Calculated properties

HSE06 on r2SCAN geometries gives an O atom (bonded to 1 Ga and 2 Zn; 3.17 Å from the defect) at an O vacancy holding one H (charge -1; as H on metal; the missing O was bonded to 1 In, 1 Ga and 2 Zn; nearest metals Ga at 1.5 Å, Zn at 1.9 Å, Zn at 2.6 Å, In at 2.7 Å and Ga at 3.6 Å) in amorphous In-Ga-Zn oxide (In:Ga:Zn = 1:3:2) (remark: such values missed their lab check; a learned potential made the glass; it may ionize in a larger cell; metals trap two of the electrons, and in HSE06 such forms are almost never as stable as charge +1) a nuclear quadrupole coupling constant C_Q of ¹⁷O of 4.20 MHz.
LAK on r2SCAN geometries predicts that an O atom (bonded to 4 In; 3.27 Å from the defect) at an O vacancy holding one H (charge -1; as H on metal; the missing O was bonded to 1 In, 1 Ga and 1 Zn; nearest metals Zn at 1.9 Å, In at 2.2 Å, Ga at 2.4 Å, Ga at 3.0 Å and Ga at 3.4 Å) in amorphous In-Ga-Zn oxide (In:Ga:Zn = 2:1:1) (remark: such values missed their lab check; a learned potential made the glass; metals trap two of the electrons, and in HSE06 such forms are almost never as stable as charge +1; includes a lasting rearrangement of the glass) has a nuclear quadrupole coupling constant C_Q of ¹⁷O of -1.43 MHz.
HSE06 on r2SCAN geometries gives an O atom (bonded to 2 In and 1 Ga at 1.83 to 2.11 Å) in amorphous InGaZnO4 of low density (5.53 g/cm³) (defect-free, quenched sample 7) (remark: such values missed their lab check; a learned potential made the glass) a nuclear quadrupole coupling constant C_Q of ¹⁷O of 4.84 MHz.
LAK on r2SCAN geometries gives an O atom (bonded to 2 In and 1 Ga at 1.88 to 2.10 Å) in a-InGaO (In:Ga = 3:1) (defect-free quenched configuration #4) (remark: such values missed their lab check; a learned potential made the glass) a nuclear quadrupole coupling constant C_Q of ¹⁷O of 5.79 MHz.
HSE06 on r2SCAN geometries predicts that an O atom (of a hydroxyl; neighbours Zn at 1.97 Å (which has 4 O), Zn at 2.06 Å (4 O), Zn at 2.46 Å (5 O); H at 1.024 Å; 1.02 Å from the defect) at interstitial H (charge +1; as a hydroxyl; nearest metals Zn at 2.2 Å, Zn at 2.3 Å, In at 2.4 Å, Zn at 2.8 Å and In at 2.9 Å) in a-InZnO (In:Zn = 1:1) (remark: such values missed their lab check; a learned potential made the glass) has a nuclear quadrupole coupling constant C_Q of ¹⁷O of 3.15 MHz and an electric field gradient asymmetry parameter of 0.60.
HSE06 on r2SCAN geometries predicts that an O atom (bonded to 4 In; 2.68 Å from the defect) at an O vacancy (charge 0; the missing O was bonded to 4 In; nearest metals In at 1.7 Å, In at 2.1 Å, In at 2.2 Å, In at 2.4 Å and Ga at 3.4 Å) in a-In–Ga–Zn–O with cation ratio In:Ga:Zn = 3:1:2 (remark: such values missed their lab check; a learned potential made the glass; includes a lasting rearrangement of the glass) has a nuclear quadrupole coupling constant C_Q of ¹⁷O of -3.44 MHz.
LAK on r2SCAN geometries predicts that an O atom (bonded to 1 Ga and 3 Zn; to 2 In and 2 Zn without the defect; 3.76 Å from the defect) at interstitial H (charge -1; as a hydroxyl; nearest metals In at 2.5 Å, In at 2.6 Å, In at 2.8 Å, Zn at 2.8 Å and Ga at 3.0 Å) in a-In–Ga–Zn–O with cation ratio In:Ga:Zn = 1:1:2 (remark: such values missed their lab check; a learned potential made the glass; metals trap two of the electrons, and in HSE06 such forms are almost never as stable as charge +1; includes a lasting rearrangement of the glass) has a nuclear quadrupole coupling constant C_Q of ¹⁷O of -2.57 MHz.
r2SCAN with semicore states predicts that an O atom (bonded to 2 In, 1 Ga and 1 Zn at 1.95 to 2.24 Å) in amorphous In-Ga-Zn oxide (In:Ga:Zn = 1:3:6) (defect-free, quenched sample 4) (remark: such values missed their lab check; a learned potential made the glass) has a nuclear quadrupole coupling constant C_Q of ¹⁷O of 2.35 MHz.
LAK on r2SCAN geometries gives an O atom (bonded to 4 In; 2.63 Å from the defect) at an O vacancy (charge +2; the missing O was bonded to 3 In; nearest metals In at 2.2 Å, In at 2.2 Å, In at 2.8 Å, In at 3.3 Å and In at 3.6 Å) in amorphous In-Zn oxide (In:Zn = 2:1) (remark: such values missed their lab check; a learned potential made the glass; includes a lasting rearrangement of the glass; the sign means little, as η is near 1) a nuclear quadrupole coupling constant C_Q of ¹⁷O of -1.47 MHz.
LAK on r2SCAN geometries predicts that an O atom (bonded to 2 In and 1 Zn at 2.01 to 2.17 Å) in a-In–Ga–Zn–O with cation ratio In:Ga:Zn = 10:1:1 (defect-free quenched configuration #2) (remark: such values missed their lab check; a learned potential made the glass) has a nuclear quadrupole coupling constant C_Q of ¹⁷O of 2.94 MHz.
LAK on r2SCAN geometries predicts that an O atom (bonded to 3 Ga; 2.66 Å from the defect) at interstitial H (charge -1; as H on metal; nearest metals Ga at 1.5 Å, Ga at 2.5 Å, In at 2.5 Å, Ga at 3.0 Å and Ga at 3.2 Å) in a-InGaO (In:Ga = 1:5) (remark: such values missed their lab check; a learned potential made the glass; usually not the lowest form at this charge; includes a lasting rearrangement of the glass) has a nuclear quadrupole coupling constant C_Q of ¹⁷O of 4.07 MHz.
r2SCAN predicts that an O atom (bonded to 5 Zn; to 4 Zn without the defect; 3.79 Å from the defect) at an O vacancy holding one H (charge -1; as H on metal; the missing O was bonded to 1 In and 3 Zn; nearest metals Zn at 1.5 Å, Zn at 1.8 Å, In at 2.0 Å, Zn at 2.5 Å and Zn at 3.1 Å) in a-InZnO (In:Zn = 1:3) (remark: such values missed their lab check; a learned potential made the glass; it may ionize in a larger cell; metals trap two of the electrons, and in HSE06 such forms are almost never as stable as charge +1) has a nuclear quadrupole coupling constant C_Q of ¹⁷O of 1.92 MHz and an electric field gradient asymmetry parameter of 0.87.
LAK on r2SCAN geometries gives an O atom (bonded to 4 In at 2.09 to 2.39 Å) in a-In–Ga–Zn–O with cation ratio In:Ga:Zn = 2:2:1 (defect-free quenched configuration #7) (remark: such values missed their lab check; a learned potential made the glass) a nuclear quadrupole coupling constant C_Q of ¹⁷O of -1.04 MHz.
HSE06 on r2SCAN geometries gives an O atom (neighbours Ga at 1.79 Å (which has 4 O), Zn at 1.92 Å (4 O), In at 2.13 Å (5 O); 2.84 Å from the defect) at an O vacancy holding one H (charge +1; as H on metal; the missing O was bonded to 2 In and 1 Ga; nearest metals In at 2.0 Å, In at 2.1 Å, Ga at 3.0 Å, In at 3.3 Å and Zn at 3.3 Å) in a-In–Ga–Zn–O with cation ratio In:Ga:Zn = 1:2:1 (remark: such values missed their lab check; a learned potential made the glass) a nuclear quadrupole coupling constant C_Q of ¹⁷O of 5.79 MHz and an electric field gradient asymmetry parameter of 0.18.